Calculated properties

- BaWO4 (P21/m): r2SCAN energy spacing of the two uppermost valence bands 0.50 eV
- AgGe2AsS6 (C2/c, No. 15): r2SCAN energy spacing of the two uppermost valence bands 0.30 eV
- Cs2H2As2O7 (C2/c, No. 15): r2SCAN energy spacing of the two uppermost valence bands 0.00 eV
- Cs2KIF8 (I-4m2): r2SCAN energy spacing of the two uppermost valence bands 0.73 eV